Simulation summary

## RbLiCuF$_6$ [Imma]
r2SCAN results
hole effective mass along a: 11 mₑ
m$_h$* (∥ b): 14 mₑ
m$_h$* (∥ c): 34 mₑ

## Pd$_6$Cu$_5$Ge [Cmmm]
r2SCAN results
average Bader charge of Pd: -0.29 e
average Bader charge of Cu: 0.24 e
average Bader charge of Ge: 0.53 e